{"compound": "hexagonal Mg6SSe5", "space_group": "P-62m", "method": "GGA-PBEsol", "theoretical band gap [eV]": 2.48}
{"compound": "orthorhombic ordered K0.5Na0.5AuS", "space_group": "Amm2", "method": "GW (G0W0@HSE06)", "theoretical band gap [eV]": 3.25}
{"compound": "monoclinic ordered CsK0.5Rb0.5PtC2", "space_group": "Cm", "system": "(010)-plane biaxial strain: -2%", "method": "HSE", "theoretical band gap [eV]": 1.71}
{"compound": "trigonal CoIr2", "space_group": "P-3m1", "method": "HSE", "theoretical band gap [eV]": 0.00}